{"formula": "atomic O on the hydroxylated (001) face of monoclinic HfO₂, 7.6 bridging OH per nm²", "case": "coverage 0.95 per nm²", "xc": "rev-vdW-DF2//r2SCAN+rVV10", "remark": "not checked against measurements", "adsorption energy (negative if bound) [eV]": -2.64, "adsorption energy (against half a free O2 molecule) [eV]": 0.44}